First-principles data

When YCoC (No. 131) is calculated with DFT-r2SCAN, the Bader volume averaged over Y sites is 14.4 Å³, the Bader volume averaged over Co sites is 17.3 Å³ and the Bader volume averaged over C sites is 14.1 Å³.

We ran DFT-r2SCAN on MgNb3Ru4 (No. 139) and found that its ε2^inter(3 eV) is 29 and its ε2^inter(5 eV) is 13.